| compound | symmetry | case | functional | remark | result |
|---|---|---|---|---|---|
| amorphous In-Ga-Zn-O (In:Ga:Zn = 2:1:1) | - | O atom (neighbours Ga at 1.82 Å (which has 4 O), Zn at 1.88 Å (4 O), Zn at 2.01 Å (4 O), Ga at 2.22 Å (5 O); 3.53 Å from the defect) at an O vacancy (charge +2; the missing O was bonded to 2 In and 2 Zn; nearest metals Zn at 1.8 Å, Zn at 2.1 Å, In at 2.3 Å, In at 2.7 Å and Ga at 3.3 Å) | DFT (r2SCAN) | such values missed their lab check; a learned potential made the glass; includes a lasting rearrangement of the glass; the sign means little, as η is near 1 | electric quadrupole coupling constant C_Q of the O-17 nucleus -2.28 MHz; electric field gradient asymmetry parameter 0.98 |
| the reaction Co(Cp)* → Co* + (Cp)* on Al/Co-terminated CoAl(110) | - | - | harmonic transition-state theory on r2SCAN+rVV10//rev-vdW-DF2 | the same calculation in rev-vdW-DF2 missed its lab check on barriers; the energy of spin polarization is rev-vdW-DF2's; the program warned about an electronic state; may be too high, as its change with spin is borrowed; a much lower path may exist; DFT didn't follow the whole path; the slab's lower magnetic state isn't used | log10 kb (s⁻¹ per site, unit coverages) at 300 °C 7.9 |
| surface reaction CCHCHCCHCHCHCO_ads → CHCHCHCCHCHC_ads + CO_ads over Rh(211) | - | - | optB88-vdW//rev-vdW-DF2 | the same calculation in rev-vdW-DF2 missed its lab check | activation energy from the adsorbed reactant 0.30 eV |
| Mn at the Σ5 (210)[001] symmetric tilt grain boundary in fcc Cu | - | substituting for Cu, 3.5 solute atoms per nm² | DFT (LDA) | - | magnetic moment at the Mn solute site 3.70 μB |
| Pca2_1 ZrO2 (011) slab in vacuum (8 cation layers) | - | polar along c, each face carrying 3 NH3 per 38 Å² surface cell | one-shot HSE06 on r2SCAN+rVV10 orbitals and geometries | not checked against measurements; includes the effect of the field from its faces' net charge; it may have no barrier to the lower form; rough, as the bare film leaves this phase; only metastable | average adsorption energy E_ads per NH3 molecule, referenced to the clean slab (negative if favourable) -0.492 eV |
| AlN glass | - | one H2 molecule, guest at the transition state, in the ring of 3 Al and 3 N forming one cell's bottleneck, centered 1.78 Å from the nearest atom of the guest-free glass, with a closest H–Al contact of 1.76 Å | r2SCAN+rVV10 | a learned potential made the glass; for the intact gas, which may also react with the glass | q_Bader(molecule) -0.19 e; internuclear distance of the molecule's bond 0.752 angstrom; largest atomic displacement u_max (glass atoms only) 0.23 angstrom; glass deformation energy E_def 0.68 eV |
| reaction Co(Me-amd)* + O* → Co(CH3NC(CH3)NCH2)* + OH* on Co(0001) | - | Me-amd: N,N'-dimethylacetamidinate | harmonic transition-state theory on r2SCAN+rVV10//rev-vdW-DF2 | the same calculation in rev-vdW-DF2 missed its lab check on barriers | log10 of the forward rate coefficient in s⁻¹ per surface site at 200 °C, for unit coverages of the reactants -0.4; log10 of the forward rate coefficient in s⁻¹ per surface site at 300 °C, for unit coverages of the reactants 1.9; log10 of the forward rate coefficient in s⁻¹ per surface site at 400 °C, for unit coverages of the reactants 3.5; log10 kb (s⁻¹ per site, unit coverages) at 300 °C -2.2 |
| amorphous gallium zinc oxide with an atomic Ga:Zn ratio of 2:1 | - | Zn atom (bonded to 4 O; 3.07 Å from the defect) at an O vacancy holding one H (charge +1; as H on metal; the missing O was bonded to 2 Ga and 1 Zn; nearest metals Ga at 1.8 Å, Zn at 2.0 Å, Ga at 2.5 Å, Zn at 3.1 Å and Ga at 3.3 Å) | LAK on r2SCAN geometries | such values missed their lab check; a learned potential made the glass; the sign means little, as η is near 1 | nuclear quadrupole coupling constant C_Q of ⁶⁷Zn -34.6 MHz |
| monoclinic gallium oxide | - | Hf at the Ga position, octahedrally coordinated Ga site, q = +1 | hybrid DFT (HSE06) | - | d(Hf–O) for the 2 closest O atoms 2.01 angstrom; force constant k of the Hf–O stretch (2 nearest O atoms) 11.4 eV/Å²; interatomic distance r(Hf–O) to the 3rd closest O atom 2.02 angstrom; spring constant for stretching between hafnium and the 3rd closest oxygen atom 10.0 eV/Å²; Hf–O distance (4th nearest O atom) 2.10 angstrom; spring constant along the line from hafnium to the 4th closest oxygen atom 6.3 eV/Å² |
| dried a-SiO2 with strained, exposed Si sites and 1.4 free OH/nm² | - | AsH3 adsorbed, supercell area of 1.45 nm² | rev-vdW-DF2//r2SCAN+rVV10 | not checked against measurements; one patch of a glass that a learned potential made; the slab has a lower form | E_ads of the molecule (negative = bound) -0.36 eV |
| reaction Mo(NH3)(Cp)* → Mo(NH3)* + (Cp)* on Mo/N-terminated β-Mo2N(001) | - | - | harmonic transition-state theory on RPBE//rev-vdW-DF2 | DFT didn't follow the whole path | decadic logarithm of the forward rate coefficient in s⁻¹ at 200 °C 0.5; decadic logarithm of the forward rate coefficient in s⁻¹ at 300 °C 2.6; decadic logarithm of the forward rate coefficient in s⁻¹ at 400 °C 4.1; log10 kb (s⁻¹ per site, unit coverages) at 300 °C 4.4 |
| amorphous InGaZnO4 surface with OH at an areal density of 6.9 nm⁻² | - | N atom (in C6H18N3Si; bonded to 2 C and Si; accepting an H bond from O; one of 3 alike) of reacted SiH(NMe2)3 (split into C6H18N3Si (on O) and H (on Ga)), adsorption density 0.86 nm⁻² | HSE06 ΔSCF on r2SCAN+rVV10 geometries | its lab check passed, but had no case like this; one small patch, and a learned potential made the glass; the surface is metastable, as it has a lower form; other products may be lower | N 1s binding energy (referenced to the vacuum level of the adsorbate-free surface, calibrated to one measured line) 403.58 eV |
| otherwise bare Si(001)-2×1 with one C atom in the nearest like top site that isn't bonded to the site | - | reaction H* + H* → H2(g) (recombinative desorption) at neighbouring atoms of two dimers in one row (Si-H and Si-H), surface supercell of 2.36 nm² | HSE06-D3(BJ)//r2SCAN+rVV10 | r2SCAN+rVV10 missed its lab check on barriers; a bare dimer is flat rather than buckled in some state; a state with two lone dangling bonds may have a lower, spin-polarized form | barrier height 2.24 eV; Ea,rev (from adsorbed products) 0.19 eV |
| tungsten incorporated at one Al lattice site 4.7 Å beneath the Al-terminated (001) surface of CuAl2 (θ) | - | - | r2SCAN+rVV10 on rescaled rev-vdW-DF2 geometries | the same calculation in rev-vdW-DF2 missed its lab check on pure metals | E_sub (W replacing Al, solid W and Al as references) 1.19 eV |
| gaseous GaEt2⁺ | - | singlet, cation of: diethylgallium | ωB97X-D3(BJ) | - | centre-to-ligand Ga–C distance 1.922 angstrom; C–Ga–C valence angle 179 degrees |
| the gas-phase ion-pair formation e⁻ + InMe2F → InMeF⁺ + CH3⁻ + e⁻ | - | - | B2GP-PLYP-D3(BJ)//ωB97X-D3(BJ) | not checked against measurements | thermodynamic threshold energy at 0 K 9.82 eV |
| cubic In3AlAs4 | P-43m | Cu interstitial, ordered compound, μi set to the pure elements | hybrid DFT (HSE06) | a lower state may be missing; not checked against measurements | formation energy for EF in the middle of the band gap 0.66 eV; thermodynamically stable charge state at EF = E_VBM + Eg/2 1 e; E_f(q = +1, EF = E_VBM) 0.14 eV |
| gas-phase dissociative electron attachment e⁻ + SiH2(OEt) → SiH2⁻ + OEt | - | - | ωB97M-V//ωB97X-D3(BJ) | not checked against measurements; a structure keeps a stray imaginary mode | thermodynamic threshold energy at 0 K 2.57 eV |
| Zn-Hf co-doped wurtzite GaN with 16.7% Zn and 16.7% Hf on the cation sites | - | zero stress, single Ga32Zn8Hf8N48 SQS, lowest-energy unconstrained switching path found, 48 f.u. reversed | r2SCAN+rVV10 | - | cell volume per cation at the saddle point 24.50 Å^3; c/a ratio at the transition state 1.616; calculated energy gap (at the transition state) 1.7 eV |
| monoclinic (P21/c) HfO2 with Gd on 3.12% of the cation sites, Sc on 3.12% of the cation sites and compensating vacancies on 1.56% of the O sites | - | stress-free, one quasi-random Hf30GdScO63 cell | r2SCAN+rVV10 | - | average QTAIM atomic charge of Gd 2.20 e; average QTAIM atomic charge of Hf 2.72 e; average QTAIM atomic charge of Sc 2.09 e; average QTAIM atomic charge of O -1.36 e |
| initially bare Al(100), after adsorbing 0.8 H per nm² | - | reaction 1/2 H2(g) → H(surface), 1.27 nm² cell | rev-vdW-DF2//r2SCAN+rVV10 | r2SCAN+rVV10 missed its lab check | mean reaction energy between zero coverage and this coverage 0.08 eV |
| gas-phase electron–FeI2(CO)2 collision process yielding the FeI(CO)2⁺ fragment ion, a neutral I atom and 2 free electrons | - | - | r2SCAN-D4//ωB97X-D3(BJ) | not checked against measurements; a ground state's spin is unsure | thermodynamic threshold energy at 0 K 10.03 eV |
| reaction Mo(PhEt)* → Mo* + PhEt* on Mo(321) | - | PhEt: ethylbenzene | RPBE//rev-vdW-DF2 | the barrier may be too low, as DFT didn't follow the whole path | activation energy from the adsorbed reactant 0.78 eV |
| SiH2Cl2 adsorbed on bare θ-TaN(0001), ending in Ta | - | coverage 1.12 per nm², intact | r2SCAN+rVV10 | the surface is metastable, as it has a lower form; at best metastable, as a reacted form is lower in r2SCAN+rVV10 | surface distortion energy 0.14 eV; E(adsorbate in adsorbed geometry) − E(relaxed free adsorbate) 2.43 eV; interaction energy between the deformed adsorbate and the deformed surface -6.00 eV; E_ads,nl (nonlocal dispersion part of the adsorption energy) -0.43 eV; adsorption-induced change in zero-point energy -0.04 eV; ω_max of the adsorbate (harmonic) 1565 1/cm |